Within HISS, Ta2Au in C2/m, monoclinic is found to have a calculated band gap of 0.00 eV.

MgHgSe2 in Cc was studied in HSEsol, where its calculated band gap equals 1.40 eV.